With r²SCAN+rVV10, we obtain for SbAsSe3 (P31) a work function difference ΔΦ between the two faces of a free-standing layer of 1.09 eV.